DFT results

Cd on the Bi site (Cd$_{\mathrm{Bi}}$) in Zr$_{6}$BiSb (No. 200) (1 out of 4) was studied in r2SCAN, where its DOS near E$_{F}$ (about ±0.4 eV) equals 1.217 states/eV per atom. Within HSE12s, Ir substituting for Pt (next to 12 Pt) in RhPt4 (R-3m) (1 in 28) is found to have a DOS near E$_{F}$ (about ±0.4 eV) of 1.100 states/eV per atom.